interstitial fluorine near the interface between amorphous HfO2 and the underlying amorphous InGa3Zn2O8, d = 5.4 Å from interface 1 into a-InGa3Zn2O8, bonding: 1 Ga (q = +1), 2 Zn (q = -1) by DFT-HSE06 (remark: one site in one model; a metastable level; the glass itself may hold the carrier; this method missed its lab check) → (0/-1) charge transition level above the VBM of amorphous InGa3Zn2O8 0.78 eV, conduction band minimum of amorphous InGa3Zn2O8 minus the (0/-1) charge transition level 2.09 eV, (0/-1) charge transition level above the VBM of amorphous HfO2 0.38 eV, conduction band minimum of amorphous HfO2 minus the (0/-1) charge transition level 5.18 eV